Calculated properties

monoclinic Al8P7As (#8)
functional: PBEsol
lattice parameter a: 13.34 Å
lattice parameter b: 3.872 Å
c lattice constant: 13.41 Å
density ρ: 2.469 g/cm3
avg. NN distance r_NN: 2.319 Å
angle between the a and c axes of the conventional cell: 99.64 deg

monoclinic CdMnS2 (#8)
functional: mBJ
total magnetic moment per atom: 1.25 μB per atom

monoclinic HfTiZr2S8 (#12)
functional: MACE-MPA-0 (machine-learned potential)
ΔH_f: -1.45 eV per atom

rhombohedral RuMoN2 (#166), under 4 GPa
functional: r2SCAN+rVV10
computed bandgap: 0.00 eV